Calculated properties

Compound & Space group & System & Functional & Result & observed \\
\hline
CuPt-ordered In0.5Ga0.5Sb & - & - & MS2 & calculated band gap 0.00 eV & In0.5Ga0.5Sb (alloy, F-43m): band gap = 0.34 eV \\
perovskite BaZrS3 (0 0 1) surface & No. 62 & 3.5-Å-thick slab & DFT-PBEsol & electron affinity 4.08 eV & - \\